Computed values

formula  symmetry  case  method  surface energy [J/m2]
MgIr2  P63/mmc  (10-10) surface, 4.5 Å film  MACE-MPA-0 (machine-learned potential)  1.74
Ti4AuGaC2  P-6m2  (11-20) surface, 7.6 Å film  MACE-MPA-0 (machine-learned potential)  2.09